First-principles data

PET-OMat-S (machine-learned potential) gives CaLa2CuAl3Ge2 [Amm2] (remark: without LO-TO splitting) a highest-frequency Γ mode without LO–TO splitting of 261 cm⁻¹.

PBEsol predicts that gamma-cesium lead iodide (-1% biaxial strain parallel to (001)) (remark: without LO-TO splitting) has a highest-frequency Γ mode without LO–TO splitting of 117 cm⁻¹.

PBEsol predicts that CGeSi3 [R3m] (remark: without LO-TO splitting) has a highest-frequency Γ mode without LO–TO splitting of 727 cm⁻¹.

HSE06 gives Cr4Mg [I4/m] (remark: without LO-TO splitting) a highest-frequency Γ mode without LO–TO splitting of 400 cm⁻¹.

PET-OMAD-S (machine-learned potential) predicts that PtPdPb4 [P4/mmm] (remark: without LO-TO splitting) has a highest-frequency Γ mode without LO–TO splitting of 114 cm⁻¹.

SevenNet-0 (machine-learned potential) gives NiGaO3 [P6_3/mmc] (remark: without LO-TO splitting) a highest-frequency Γ mode without LO–TO splitting of 581 cm⁻¹.

PET-MAD-S 1.6 (machine-learned potential) gives PbWF6 [P312] (remark: without LO-TO splitting) a highest-frequency Γ mode without LO–TO splitting of 563 cm⁻¹.

r2SCAN gives TiPdGe [F-43m] (-1.5% biaxial strain in the (110) plane) (remark: without LO-TO splitting) a highest-frequency Γ mode without LO–TO splitting of 260 cm⁻¹.